Computed values

When Hf9PdZn3Pb (P4mm) is calculated with r²SCAN+rVV10, the elongation of the equilibrium shape is 1, the flatness of the equilibrium shape is 1.53, the share of the equilibrium shape on its main form of face is 31 %, the mean surface energy of the equilibrium shape is 1.81 J/m², the formation energy of a 5 nm particle is 0.044 eV per atom and the sphericity of the equilibrium shape is 0.91.
We ran r²SCAN on RbFe12Co14Ga4 (P3m1) and found that its elongation of the equilibrium shape is 1, its share of the equilibrium shape on its main form of face is 73 % and its mean surface energy of the equilibrium shape is 0.89 J/m².
When Zr₂Si₂SbTe (P4mm, #99) is calculated with r²SCAN, the elongation of the equilibrium shape is 1, the flatness of the equilibrium shape is 2.66, the share of the equilibrium shape on its main form of face is 55 %, the mean surface energy of the equilibrium shape is 0.69 J/m², the formation energy of a 5 nm particle is -0.589 eV per atom and the sphericity of the equilibrium shape is 0.77.
We ran r²SCAN+U on MnTi3O8 (P2/m) and found that its elongation of the equilibrium shape is 1.65, its flatness of the equilibrium shape is 1.06, its share of the equilibrium shape on its main form of face is 30 %, its mean surface energy of the equilibrium shape is 1.06 J/m², its formation energy of a 5 nm particle is -2.832 eV per atom and its sphericity of the equilibrium shape is 0.87.